Within HSEsol, the (010) facet of WMnGa2O8 (space group Cmmm) (slab thickness = 10.0 Å) is found to have a net moment of 0.2 μB per atom.
Mn$_{2}$ZnC (manganese zinc carbide) (space group R$\bar{3}$m) was studied in HISS, where its net moment equals 1.4 μB per atom.